Mg2ZnAs2 (#72) | r2SCAN meta-GGA | distance from arsenic to the furthest atom in its first coordination sphere 2.953 Å
B2SbAs (#8), +3% uniaxial strain along [100] | HSE06 hybrid DFT | distance from arsenic to the furthest atom in its first coordination sphere 2.208 Å | mean transverse strain ε_trans -0.429 %
Sc4AsSb2Bi (#10), at 1.5 GPa | r2SCAN meta-GGA | distance from arsenic to the furthest atom in its first coordination sphere 2.812 Å | change in cell volume -1.981 %
Ga4AlAs2Sb3 (#44), +1% biaxial strain in the (100) plane | HSE06 hybrid DFT | distance from arsenic to the furthest atom in its first coordination sphere 2.520 Å | out-of-plane strain ε_⊥ for the (100) orientation -0.465 %
Ga7P2As3Sb2 (#8), at 0.5 GPa | r2SCAN meta-GGA | distance from arsenic to the furthest atom in its first coordination sphere 2.480 Å | change in cell volume -0.755 %
In3GaAs2Sb2 (#25), +1.5% biaxial strain in the (001) plane | r2SCAN meta-GGA | distance from arsenic to the furthest atom in its first coordination sphere 2.680 Å | out-of-plane strain ε_⊥ for the (001) orientation -1.569 %
SrPd2AsP3 (#44), +1.6% biaxial strain in the (010) plane | r2SCAN meta-GGA | distance from arsenic to the furthest atom in its first coordination sphere 2.542 Å | out-of-plane strain ε_⊥ for the (010) orientation -1.194 %
GaB4AsSb4 (Cm), -1.2% biaxial strain in the (001) plane | r2SCAN meta-GGA | distance from arsenic to the furthest atom in its first coordination sphere 2.190 Å | out-of-plane strain ε_⊥ for the (001) orientation 0.577 %
Al2BAs3 (#44) | GGA-PBEsol | distance from arsenic to the furthest atom in its first coordination sphere 2.464 Å
InAl2As3 (#44), -1% uniaxial strain along [001] | GGA-PBEsol | distance from arsenic to the furthest atom in its first coordination sphere 2.634 Å | mean transverse strain ε_trans 0.346 %
Sr3Ga2As4 (#12), +1% uniaxial strain along [010] | r2SCAN meta-GGA | distance from arsenic to the furthest atom in its first coordination sphere 2.650 Å | mean transverse strain ε_trans -0.004 %
Ga4Al4P5As3 (Pmm2) | r2SCAN meta-GGA | distance from arsenic to the furthest atom in its first coordination sphere 2.441 Å
In2Ga3As5 (#44) | r2SCAN meta-GGA | distance from arsenic to the furthest atom in its first coordination sphere 2.637 Å